Simulation summary

compound & space group & system & theory & remark & result \\
\hline
Ir-Au-Zn compound IrAu$_{2}$Zn$_{5}$ & C2/m & neutral Au vacancy, 32-atom host supercell, chemical potentials taken from the elemental phases & PBEsol & - & formation energy 0.60 eV \\
Ru-Rh compound RuRh$_{7}$ & Fm-3m & neutral interstitial O, Rh-rich environment, 32 atoms per supercell & LDA & doubtful: it includes the strain energy of another functional's geometry & formation energy -0.11 eV \\
Ir4Ni5 & I4/mmm & neutral Ni vacancy (next to 8 Ir and 4 Ni), 27-atom cell, Ni-rich & PBEsol & - & formation energy 1.46 eV \\
Sr$_{2}$Pd$_{4}$PSb$_{3}$ & P-4m2 & As incorporated on the P sublattice, 1 out of 4 & PBEsol & - & ΔE$_{sub}$ -0.23 eV \\